Simulation summary

At the DFT-HSE06 level, GaAl3As2Sb2 [P-4m2, No. 115] (remark: doubtful: it includes the strain energy of another functional's geometry) shows a formation energy per atom of -0.41 eV per atom.